Computed values

[r2SCAN] Cu-for-Si substitution at the coincidence interface of O-terminated α-quartz SiO2(0001) on tetragonal MoSi2(110), minimum-energy site, areal solute density 1/1.59 nm⁻², commensurate 9:7 surface cells, θ = 19°, ε(SiO2) = 4.4%, 4% (remark: an idealized interface, with no sites tried inside the SiO2; the partner has distorted): closest Cu-Si separation at the solute atom = 2.35 angstrom, closest Cu-Mo separation at the solute atom = 2.57 angstrom, closest Cu-O separation at the solute atom = 3.18 angstrom, Bader charge on the Cu solute atom = -0.23 e, Voronoi volume of the Cu solute = 16.1 Å^3